Calculated properties

compound, space group, method, remark, structural energy difference relative to the Ia-3 form [meV per atom]
hexagonal La2O3, P-3m1, PBE, doubtful: it includes the strain energy of another functional's geometry, 25.02
orthorhombic indium oxide (In2O3), Pnma, r²SCAN, doubtful: it includes the strain energy of another functional's geometry, 230.8